reaction Ir(Cp)* + O* → Ir(cyclo[CCHCHCHCH])* + OH* on Ir(100) / r²SCAN+rVV10//rev-vdW-DF2 (remark: the same calculation in rev-vdW-DF2 missed its lab check) / activation barrier from the separately adsorbed reactants 1.51 eV
step RhCl(CO)$_{2}$* + B* → Rh(CO)$_{2}$* + BCl* on Rh(211) with a preadsorbed B coverage of 10.3 nm⁻², simulation cell of 1.07 nm² in the surface plane / RPBE//rev-vdW-DF2 (remark: it may split as it lands; the surface itself rearranges) / activation barrier from the separately adsorbed reactants 0.85 eV